compound & symmetry & system & functional & result \\
\hline
TaNb₄Sb₄ & I4/m, no. 87 & - & r²SCAN+rVV10 & calculated energy gap 0.00 eV \\
Ag2CdGeSeS3 & Cm & - & r²SCAN+rVV10 & theoretical density 5.12 g cm⁻³; energy above the convex hull of competing phases 18 meV per atom; cohesive energy per atom 3.35 eV atom⁻¹ \\
Mg2AlCr3S8 & R-3m & (01-12) surface & r2SCAN meta-GGA & surface energy σ 0.75 J/m² \\
fayalite (iron orthosilicate) & - & - & r²SCAN+U & calculated direct band gap 2.57 eV \\